When Rb2W3O9(TeO3) (P31c) is calculated with DFT (r2SCAN), the formation energy from the elements is -2.17 eV per atom.
When chromium iron rhodium nitride (Cr2FeRhN) (Pmm2) is calculated with DFT (r2SCAN), the formation energy from the elements is -0.26 eV per atom.
We ran DFT (r2SCAN) on Ti2Rh2In3 (R-3m) and found that its formation energy from the elements is -0.51 eV per atom.
We ran DFT (r2SCAN) on intermetallic Ni2RhCu3 (P2_1/m) and found that its formation energy from the elements is 0.09 eV per atom.
When Rb2BaZn2S4 (C2/m) is calculated with r²SCAN+rVV10, the formation energy from the elements is -1.43 eV per atom.
When Na2PH (Cmcm) is calculated with DFT (r2SCAN), the formation energy from the elements is -0.44 eV per atom.
When C13H13NO3S (P2_1) is calculated with r²SCAN+rVV10, the formation energy from the elements is -0.18 eV per atom.
When ScTiCu4GaAl (P4/mmm) is calculated with DFT (r2SCAN), the formation energy from the elements is -0.37 eV per atom.
We ran DFT (r2SCAN) on calcium lutetium silver sulfide (CaLuAgS3) (C2/m) and found that its formation energy from the elements is -1.79 eV per atom.
When cerium iron fluoride (CeFeF6) (Fm-3m) is calculated with r²SCAN+U, the formation energy from the elements is -3.48 eV per atom.
We ran DFT (r2SCAN) on antiperovskite Y3AlC and found that its formation energy from the elements is -0.53 eV per atom.
We ran DFT (r2SCAN) on silver indium sulfide (R3m) and found that its formation energy from the elements is -0.52 eV per atom.
When intermetallic YNi4Cd (F-43m) is calculated with DFT (r2SCAN), the formation energy from the elements is -0.31 eV per atom.
We ran r²SCAN+rVV10 on cesium indium aluminum selenide (Cs2InAlSe4) (C2) and found that its formation energy from the elements is -1.24 eV per atom.
We ran r²SCAN+rVV10 on CdSb2O4 (C2/m) and found that its formation energy from the elements is -1.42 eV per atom.
When ordered SrIn0.5Al0.5 (Amm2) is calculated with DFT (r2SCAN), the formation energy from the elements is -0.38 eV per atom.
We ran r²SCAN+rVV10 on radium strontium selenide (RaSr2Se3) (P-3m1) and found that its formation energy from the elements is -2.32 eV per atom.
We ran DFT (r2SCAN) on K5NpO4(O2)2 (I-4) and found that its formation energy from the elements is -1.88 eV per atom.
When thallium silver osmium chloride (TlAg2OsCl8) (P-1) is calculated with r²SCAN+rVV10, the formation energy from the elements is -0.76 eV per atom.
When lanthanum rhodium tin boride (La2Rh6SnB) (R-3m) is calculated with DFT (r2SCAN), the formation energy from the elements is -0.63 eV per atom.
We ran DFT (r2SCAN) on SrMgAg (Pnma) and found that its formation energy from the elements is -0.23 eV per atom.
When Na2NiRh2S6 (C2/m) is calculated with DFT (r2SCAN), the formation energy from the elements is -0.77 eV per atom.
We ran r²SCAN+U on Na3Ni2HfO6 (C2/m) and found that its formation energy from the elements is -2.07 eV per atom.
We ran r²SCAN+rVV10 on cesium yttrium antimonide (Cs3YSb2) (Ibam) and found that its formation energy from the elements is -0.83 eV per atom.
We ran DFT (r2SCAN) on intermetallic Ti3Rh2Ir (P4/mmm) and found that its formation energy from the elements is -0.84 eV per atom.
When intermetallic LaYBi (P4/nmm) is calculated with r²SCAN+rVV10, the formation energy from the elements is -0.87 eV per atom.
When NH4Al(CO3)(OH)2 (Pnma) is calculated with r²SCAN+rVV10, the formation energy from the elements is -1.43 eV per atom.
When SrMg2Al2 (I4/mmm) is calculated with DFT (r2SCAN), the formation energy from the elements is -0.15 eV per atom.
We ran DFT (r2SCAN) on intermetallic BaAu8Bi3 (P3m1) and found that its formation energy from the elements is -0.18 eV per atom.
When intermetallic La5Mg (C2/m) is calculated with DFT (r2SCAN), the formation energy from the elements is -0.03 eV per atom.
When intermetallic MgIn12Bi6 (R-3m) is calculated with r²SCAN+rVV10, the formation energy from the elements is 0.04 eV per atom.
We ran DFT (r2SCAN) on RaGa2GeS6 (P1) and found that its formation energy from the elements is -1.11 eV per atom.